Calculated properties

the reaction Rh(EtCp)(cod)* → Rh(cyclo[CH2CH2CHCHCH2CHCHCH])(EtCp)* + H* on Rh(111) precovered with 5.7 CO per nm² (1.57 nm² cell, cod: 1,5-cyclooctadiene) was studied in optB88-vdW//rev-vdW-DF2 (remark: the same calculation in rev-vdW-DF2 missed its lab check on clean surfaces' barriers; the barrier may be too high, as the path starts above the reactants' lowest state; any barrier to entering the layer is left out), where its energy of the activated complex relative to the reactant in the gas phase equals -1.84 eV.
Within RPBE//rev-vdW-DF2, bond scission in Ti(CH₃)Cl₃* giving TiCl₃* and CH₃* on the Al-terminated (110) facet of Al₃Ti bearing 17.1 Al adatoms per nm² (1.4 nm² cell) (remark: the path may rise further; only an estimate, as no saddle converged) is found to have an energy of the activated complex relative to the reactant in the gas phase of 0.50 eV.